DFT results

At the r2SCAN meta-GGA level, La5Cu4GaAl15 in I4mm, no. 107 shows a total magnetic moment per atom of 0.00 Bohr magnetons per atom.

At the r²SCAN+rVV10 level, CuInAlTe4 in P2_1/m, no. 11 shows a volume per atom of 30.1 Å³/atom.

At the r²SCAN+rVV10 level, Zr2SnO6 in Pbcn, no. 60 shows a volume per atom of 12.2 Å³/atom.

At the r2SCAN meta-GGA level, Mn3Ni24Si5 in Pm-3m, no. 221 shows a total magnetic moment per atom of 0.61 Bohr magnetons per atom.

According to r2SCAN meta-GGA, V2FeIr in Pccm, no. 49 has a highest magnetic moment on any atom of 3.01 μ_B, a magnetic polarization J of 0.56 T and an absolute DOS spin polarization at E_F of 14 %.

At the r2SCAN meta-GGA level, ZnRh2O5 in P63/mmc shows a crystal density of 6.11 g/cm^3, an energy above the convex hull of competing phases of 238 meV per atom, a cohesive energy of the solid of 4.21 eV/atom and a density of states at the Fermi level of 0.48 per eV per atom.

At the DFT (PBEsol) level, Co2Ni6Cu2H5 in P-3m1, no. 164 shows a formation enthalpy of -0.06 eV/atom.

At the the relaxation of a second structure type (r²SCAN) level, fluorite-type PbO2 shows a ΔE_g^DFT (initial phase → rutile phase) of 0.00 eV and a volume difference of the rutile phase relative to the original structure of 12.5 %.